When monoclinic NiBSb2 (P2/m, monoclinic) is calculated with r2SCAN+rVV10, the average volume per atom is 17.9 Å³ per atom.
We ran r2SCAN+rVV10 on Cu2Sn2O5 (P42) and found that its average volume per atom is 11.8 Å³ per atom.
We ran r2SCAN meta-GGA on KNi5Cu3 (P3) and found that its average volume per atom is 16.7 Å³ per atom.
We ran r2SCAN+U on Cu3MnRh4O9 (P-6m2) and found that its average volume per atom is 11.5 Å³ per atom.
When rhombohedral AlIn3Fe2CoO10 (R3m, rhombohedral) is calculated with r2SCAN+U, the average volume per atom is 11.6 Å³ per atom.
We ran r2SCAN meta-GGA on tetragonal Fe2BaO3 (I41/amd, tetragonal) and found that its average volume per atom is 15.3 Å³ per atom.
When triclinic WIr2Te6 (P-1, triclinic) is calculated with r2SCAN+rVV10, the average volume per atom is 26.1 Å³ per atom.
We ran r2SCAN meta-GGA on Fe3NiB2 (Fmm2) and found that its average volume per atom is 9.0 Å³ per atom.
We ran r2SCAN meta-GGA on monoclinic Zn5Hg3Rh2Y2 (Pm, monoclinic) and found that its average volume per atom is 17.5 Å³ per atom.
We ran r2SCAN meta-GGA on tetragonal Ni4LuCs5O10 (I-4, tetragonal) and found that its average volume per atom is 18.8 Å³ per atom.
We ran r2SCAN meta-GGA on Sr4Y4(P2Se6)Se8 (P-1) and found that its average volume per atom is 32.4 Å³ per atom.
When Cs4NaInSn3 (Cc) is calculated with r2SCAN meta-GGA, the average volume per atom is 46.9 Å³ per atom.
We ran r2SCAN meta-GGA on cubic RuFeTaSi (F-43m, cubic) and found that its average volume per atom is 13.5 Å³ per atom.
We ran r2SCAN+rVV10 on orthorhombic SnBiLaS5 (Pnma, orthorhombic) and found that its average volume per atom is 22.6 Å³ per atom.
When Sr2FeCrO5 (P-6m2) is calculated with r2SCAN+U, the average volume per atom is 15.0 Å³ per atom.
We ran r2SCAN+U on monoclinic CoMgCuO3 (P21/m, monoclinic) and found that its average volume per atom is 9.7 Å³ per atom.